Simulation summary

- HgAlF4 (P-1): r2SCAN+D4 net magnetic moment μ 0.00 Bohr magnetons per atom